DFT results

1. InBPAs (space group R3m): PBE0@PBE (remark: doubtful: the step to a band edge, which was taken from another method's bands, may not hold here) calculated E<sub>g</sub> 1.4 eV